CoAg [R-3m], at 6 GPa by DFT (PBEsol) => D(EF) 1.093 states/eV per atom, mean Fermi velocity ⟨vF⟩ 3.423 10⁵ m/s, spin polarization P close to the Fermi level -74.51 %, largest local spin magnetic moment μ_spin 1.809 Bohr magnetons